| Crystal | Space group | Method | Remark | ΔH_mix relative to Cs2SnCl6 (Fm-3m) and Rb2SnCl6 (Fm-3m) [meV/atom] |
|---|---|---|---|---|
| CsRbSnCl6 | F-43m | LDA | doubtful: it includes the strain energy of another functional's geometry | 2.120 |